Computed values

With transition-state theory on optB88-vdW//r2SCAN+rVV10 (no better than guessing on published processes), we obtain for the initial uptake of bis(cyclopentadienyl)ruthenium with no inhibitor on bare W(110) versus amorphous SiO2 with 4.1 OH per nm² (precursor at 10 Pa) (remark: r2SCAN+rVV10 missed its lab check on sticking probabilities; first steps on ideal surfaces, not a film's selectivity; one patch of a glass that a learned potential made; the slab has a lower form; this approach missed its lab check on selectivity; uptake on W(110) may be too high) a log10 of the uptake rate on W(110) over that on SiO2 (150 °C) of 14.4, a log10 of the uptake rate on W(110) over that on SiO2 (250 °C) of 11.6 and a log10 of the uptake rate on W(110) over that on SiO2 (350 °C) of 9.7.